- Y-substituted wurtzite GaN (8.33% cation-site substitution), uniform switching path through layered-hexagonal, (0001) film, ε$_{biax}$ = +1%, one quasirandom Ga$_{44}$Y$_{4}$N$_{48}$ cell: DFT-LDA (remark: not checked against measurements) transition-state energy for polarization switching, relative to the initial polar state 457.4 meV per formula unit, energy of the polarization-reversed state with respect to the starting state, for a fixed dopant arrangement 0.3 meV per formula unit
- La-substituted wurtzite AlN (8.33% cation-site substitution), (0001) film, equibiaxial strain -1%, one SQS realization (Al$_{44}$La$_{4}$N$_{48}$), lowest unconstrained path found for polarization switching in 48 f.u.: DFT-LDA (remark: not checked against measurements) transition-state energy for polarization switching, relative to the initial polar state 60.0 meV per formula unit
- layer-ordered wurtzite AlN with Sc on 16.7% of cation sites, all in every second (0001) cation layer, stress-free Al$_{40}$Sc$_{8}$N$_{48}$ supercell, lowest-barrier unconstrained polarization reversal pathway found in 48 f.u.: DFT (PBEsol) (remark: not checked against measurements) transition-state energy for polarization switching, relative to the initial polar state 78.5 meV per formula unit
- Pca2₁ HfO$_{2}$ with 3.12% Ca on cation sites, compensated by vacancies on 1.56% of O sites, biaxially strained (+1%) (001) film, single Hf$_{31}$CaO$_{63}$ SQS, coherent polarization reversal through the tetragonal structure: DFT (PBEsol) (remark: not checked against measurements; the tetragonal structure is no minimum here, so the path may pass by others) transition-state energy for polarization switching, relative to the initial polar state 65.5 meV per formula unit, energy of the polarization-reversed state with respect to the starting state, for a fixed dopant arrangement 13.3 meV per formula unit, P$_{sp}$ (half the switching charge along c) 46.9 μC/cm²
- Pca2₁ Hf$_{0.5}$Zr$_{0.5}$O$_{2}$ with 6.25% Y on cation sites, compensated by vacancies on 1.56% of O sites, biaxially strained (-2%) (001) film, single Hf$_{15}$Zr$_{15}$Y$_{2}$O$_{63}$ SQS, coherent polarization reversal through the tetragonal structure: DFT (PBEsol) (remark: not checked against measurements) transition-state energy for polarization switching, relative to the initial polar state 41.2 meV per formula unit, energy of the polarization-reversed state with respect to the starting state, for a fixed dopant arrangement 16.8 meV per formula unit, P$_{sp}$ (half the switching charge along c) 54.5 μC/cm²
- polar orthorhombic (Pca21) HfO2 with Ta on 12.5% of the cation sites and compensating vacancies on 3.12% of the cation sites, stress-free, one quasi-random Hf27Ta4O64 cell, uniform polarization reversal with the polar and spacer layers swapping roles: r2SCAN meta-GGA (remark: not checked against measurements) transition-state energy for polarization switching, relative to the initial polar state 36.2 meV per formula unit, energy of the polarization-reversed state with respect to the starting state, for a fixed dopant arrangement -10.4 meV per formula unit, P$_{sp}$ (half the switching charge along c) 52.2 μC/cm²
- polar orthorhombic (Pca21) ZrO2 with La on 6.25% of the cation sites, Ti on 3.12% of the cation sites and compensating vacancies on 1.56% of the O sites, stress-free, one quasi-random Zr29La2TiO63 cell, uniform polarization reversal with the polar and spacer layers swapping roles: HSE06 on r²SCAN+rVV10 geometries (remark: not checked against measurements) transition-state energy for polarization switching, relative to the initial polar state 21.7 meV per formula unit
- Pca2₁ Hf$_{0.5}$Zr$_{0.5}$O$_{2}$ with an uncompensated oxygen-vacancy concentration of 3.12% of the O sublattice, no applied stress, one quasirandom Hf$_{16}$Zr$_{16}$O$_{62}$ supercell, lowest-energy route found for polarity inversion of 32 f.u., path unconstrained: r2SCAN meta-GGA (remark: not checked against measurements; a path that begins at a vacancy wasn't tried) transition-state energy for polarization switching, relative to the initial polar state 57.3 meV per formula unit
- wurtzite AlN, (0001) film at -3% biaxial strain, uniform polarization reversal through the layered hexagonal structure: r²SCAN+rVV10 (remark: not checked against measurements) transition-state energy for polarization switching, relative to the initial polar state 707.7 meV per formula unit
- polar orthorhombic (Pca21) ZrO2 with B on 12.5% of the cation sites and compensating vacancies on 3.12% of the O sites, stress-free, one quasi-random Zr28B4O62 cell, uniform polarization reversal with oxygen crossing the cation planes, through Pbcm: DFT (PBEsol) (remark: not checked against measurements; the polar phase is strongly distorted) transition-state energy for polarization switching, relative to the initial polar state 213.5 meV per formula unit, energy of the polarization-reversed state with respect to the starting state, for a fixed dopant arrangement -3.9 meV per formula unit, P$_{sp}$ (half the switching charge along c) 80.0 μC/cm²
- Pca2₁ Hf$_{0.5}$Zr$_{0.5}$O$_{2}$ with 3.12% Pb on cation sites, compensated by vacancies on 1.56% of O sites, no applied stress, one quasirandom Zr$_{16}$Hf$_{15}$PbO$_{63}$ supercell, lowest-energy route found for polarity inversion of 32 f.u., path unconstrained: DFT (PBEsol) (remark: not checked against measurements; the saddle is unconfirmed) transition-state energy for polarization switching, relative to the initial polar state 44.3 meV per formula unit
- polar orthorhombic (Pca21) ZrO2 with Gd on 6.25% of the cation sites and compensating vacancies on 1.56% of the O sites, (001) film at -1% biaxial strain, one quasi-random Zr30Gd2O63 cell, lowest unconstrained path found for polarization reversal in 32 formula units: HSE06 on r²SCAN+rVV10 geometries (remark: not checked against measurements) transition-state energy for polarization switching, relative to the initial polar state 17.7 meV per formula unit
- Pca2₁ ZrO$_{2}$ with 6.25% Sc on cation sites, compensated by vacancies on 1.56% of O sites, biaxially strained (+2%) (111) film, single Zr$_{30}$Sc$_{2}$O$_{63}$ SQS, coherent polarization reversal through the tetragonal structure: r2SCAN meta-GGA (remark: not checked against measurements) transition-state energy for polarization switching, relative to the initial polar state 24.1 meV per formula unit, energy of the polarization-reversed state with respect to the starting state, for a fixed dopant arrangement 8.0 meV per formula unit, P$_{sp}$ (half the switching charge along c) 41.4 μC/cm²
- polar orthorhombic (Pca21) Hf0.5Zr0.5O2 with Gd on 6.25% of the cation sites and compensating vacancies on 1.56% of the O sites, (001) film at +3% biaxial strain, one quasi-random Hf15Zr15Gd2O63 cell, lowest unconstrained path found for polarization reversal in 32 formula units: r²SCAN+rVV10 (remark: not checked against measurements; the path passes a structure below both polar states; its saddle is one of uniform reversal) transition-state energy for polarization switching, relative to the initial polar state 20.2 meV per formula unit
- o-HfO$_{2}$:Zr (Pca2₁, 25% of cations) with the dopants filling successive neighbouring cation planes stacked along [010], σ = 0, Hf$_{24}$Zr$_{8}$O$_{64}$ cell, uniform +P → tetragonal → −P switching: r²SCAN+rVV10 (remark: not checked against measurements) transition-state energy for polarization switching, relative to the initial polar state 73.8 meV per formula unit, energy of the polarization-reversed state with respect to the starting state, for a fixed dopant arrangement -0.1 meV per formula unit, P$_{sp}$ (half the switching charge along c) 53.8 μC/cm²
- magnesium- and hafnium-codoped wurtzite AlN, with 25% and 25% of cation sites occupied, respectively, no applied stress, one quasirandom Al$_{24}$Mg$_{12}$Hf$_{12}$N$_{48}$ supercell, lowest-energy route found for polarity inversion of 48 f.u., path unconstrained: r²SCAN+rVV10 (remark: not checked against measurements) transition-state energy for polarization switching, relative to the initial polar state 28.8 meV per formula unit
- polar o-ZrO$_{2}$ with 18.8% of the cations replaced by Ti, stress-free cell, one SQS of composition Zr$_{26}$Ti$_{6}$O$_{64}$, uniform +P to -P reversal, polar ↔ spacer layers: r²SCAN+rVV10 (remark: not checked against measurements; another path to the same state is lower) transition-state energy for polarization switching, relative to the initial polar state 42.3 meV per formula unit
- wurtzite Al$_{0.67}$Sc$_{0.33}$N with 8.33% Be on the cation sublattice and 8.33% O on the anion sublattice, no applied stress, one quasirandom Al$_{28}$Sc$_{16}$Be$_{4}$N$_{44}$O$_{4}$ supercell, lowest-energy route found for polarity inversion of 48 f.u., path unconstrained: HSE06 on r²SCAN+rVV10 geometries (remark: not checked against measurements) transition-state energy for polarization switching, relative to the initial polar state 47.0 meV per formula unit
- Pca2₁ HfO$_{2}$ with 3.12% Ba on cation sites, compensated by vacancies on 1.56% of O sites, ε = 0% (biaxial), (111) film, Hf$_{31}$BaO$_{63}$ SQS supercell, uniform P reversal, spacer and polar layers trading places: r2SCAN meta-GGA (remark: not checked against measurements; another path to the same state is lower) transition-state energy for polarization switching, relative to the initial polar state 68.8 meV per formula unit
- magnesium- and zirconium-codoped wurtzite AlN, with 8.33% and 8.33% of cation sites occupied, respectively, fully relaxed, one Al$_{40}$Mg$_{4}$Zr$_{4}$N$_{48}$ SQS, uniform switching through the layered hexagonal (P6_3/mmc) structure: DFT (PBEsol) (remark: not checked against measurements) transition-state energy for polarization switching, relative to the initial polar state 123.1 meV per formula unit, energy of the polarization-reversed state with respect to the starting state, for a fixed dopant arrangement 3.5 meV per formula unit, P$_{sp}$ (half the switching charge along c) 122.3 μC/cm²
- polar orthorhombic (Pca21) Hf0.5Zr0.5O2 with S on 3.12% of the anion sites, 0 GPa, one Hf$_{16}$Zr$_{16}$O$_{62}$S$_{2}$ quasirandom supercell, spatially uniform +P to −P switching, tetragonal pathway: r²SCAN+rVV10 (remark: not checked against measurements; the tetragonal structure is distorted) transition-state energy for polarization switching, relative to the initial polar state 90.8 meV per formula unit, energy of the polarization-reversed state with respect to the starting state, for a fixed dopant arrangement 1.5 meV per formula unit, P$_{sp}$ (half the switching charge along c) 60.0 μC/cm²
- polar orthorhombic (Pca21) HfO2 with Sr on 3.12% of the cation sites and compensating vacancies on 1.56% of the O sites, (001) film at -2% biaxial strain, one quasi-random Hf31SrO63 cell, uniform polarization reversal with oxygen crossing the cation planes, through Pbcm: DFT-LDA (remark: not checked against measurements) transition-state energy for polarization switching, relative to the initial polar state 140.1 meV per formula unit, energy of the polarization-reversed state with respect to the starting state, for a fixed dopant arrangement -0.2 meV per formula unit, P$_{sp}$ (half the switching charge along c) 65.0 μC/cm²
- Nb/N co-substituted polar orthorhombic Hf$_{0.5}$Zr$_{0.5}$O$_{2}$, Nb at 6.25% of the cation sublattice and N at 3.12% of the anion sublattice, stress-free cell, one SQS of composition Hf$_{15}$Zr$_{15}$Nb$_{2}$O$_{62}$N$_{2}$, uniform +P to -P reversal, polar ↔ spacer layers: DFT (PBEsol) (remark: not checked against measurements; another path to the same state is lower) transition-state energy for polarization switching, relative to the initial polar state 88.2 meV per formula unit
- polar o-Hf$_{0.5}$Zr$_{0.5}$O$_{2}$ with 6.25% of the cations replaced by Ge, (001) thin film, in-plane biaxial strain +1%, one Hf$_{15}$Zr$_{15}$Ge$_{2}$O$_{64}$ quasirandom supercell, homogeneous ferroelectric switching along the Pbcm path in which O²⁻ penetrates the cation planes: DFT (PBEsol) (remark: not checked against measurements) transition-state energy for polarization switching, relative to the initial polar state 175.6 meV per formula unit, energy of the polarization-reversed state with respect to the starting state, for a fixed dopant arrangement -0.2 meV per formula unit, P$_{sp}$ (half the switching charge along c) 77.9 μC/cm²